Calculated properties

Calculations on tricarbonyl(trimethylenemethane)ruthenium adsorbed on a full inhibitor layer of (3-aminopropyl)triethoxysilane (bound by APTES + H* → SiC7H18NO2* + C2H6O; 1.4 per nm²) on amorphous SiO₂ with 4.1 OH/nm² (1.45 nm² periodic slab model) with transition-state theory on optB88-vdW//r2SCAN+rVV10 (remark: not checked against measurements; one patch of a glass that a learned potential made; the slab has a lower form; with estimated vibrations) yield an Ea(molecular desorption, 250 °C) in the Arrhenius rate law of 0.71 eV, a base-10 logarithm of the rate constant for desorption of the intact molecule in s⁻¹ at 150 °C of 9.0, a base-10 logarithm of the rate constant for desorption of the intact molecule in s⁻¹ at 250 °C of 10.7 and a base-10 logarithm of the rate constant for desorption of the intact molecule in s⁻¹ at 350 °C of 11.8.
Calculations on an In atom (bonded to 5 O; to 4 O without the defect; 3.38 Å from the defect) at interstitial H (charge +1; as a hydroxyl; nearest metals Ga at 2.3 Å, Ga at 2.6 Å, In at 2.7 Å, Ga at 2.9 Å and Ga at 3.1 Å) in low-density amorphous InGaZnO₄ (4.75 g/cm³) with HSE06 on r2SCAN geometries (remark: such values missed their lab check, which had only other elements; a learned potential made the glass; includes a lasting rearrangement of the glass) yield a ¹¹⁵In NMR quadrupolar coupling parameter C_Q of -167 MHz.
Calculations on Si at the Hf position paired with Si at the Hf position (Si_Hf–Si_Hf) in monoclinic hafnium oxide (charge 0, C1 symmetry, atom: the defect's Si with the shorter distance to its nearest O, with 4 O as neighbours) with r2SCAN yield a maximum eigenvalue of the atom's 3×3 on-site Hessian block (all other atoms frozen) of 40.6 eV/Å², an on-site IFC (intermediate axis, other atoms fixed) of 39.0 eV/Å² and an on-site force constant along the softest direction (all other atoms fixed) of 26.6 eV/Å².
With r2SCAN+rVV10, we obtain for the reaction AsH3(g) → AsH2* + H* (dissociative adsorption) at the two atoms of one dimer (bare Si and bare Si) on clean Si(001)-2×1 with +3.0% in-plane biaxial strain (2.51 nm² simulation cell) a d(As–Si) at the TS (bond formed) of 2.40 Å, a d(H–Si) at the TS (bond formed) of 2.17 Å, a TS bond length of the As–H bond that is cleaved of 1.63 Å and a lower bound on the imaginary vibrational wavenumber of the transition state of 836 1/cm.
With optB88-vdW//rev-vdW-DF2, we obtain for the reaction cyclo[C(CH2CH3)CH2CH2CH2CH2]* → cyclo[C(CH2CH3)CH2CH2CH2CH]* + H* on Ir(211) (remark: the same calculation in rev-vdW-DF2 missed its lab check) an activation energy from the adsorbed reactant of 0.06 eV.